DFT results

Task: estimate the r2SCAN result for C on Ga's site in zinc-blende GaP (F-43m) (charge +1).
Answer: C-P bond length (4 nearest P atoms) 1.99 Å and stretching force constant between carbon and each of its 4 nearest phosphorus atoms 4.0 eV/Å²